Computed values

According to r2SCAN+rVV10 shifted to the HSE06 gap, K2GeI2Cl2 (I4/mmm) has a static refractive index n(0) of 2.15, an ε_inf of 4.64, a real refractive index (589 nm) of 2.59, a long-wavelength Δn of 0.015, an optical anisotropy Δn (589 nm) of 0.401 and a direct absorption edge (α = 1 μm⁻¹) of 1.98 eV.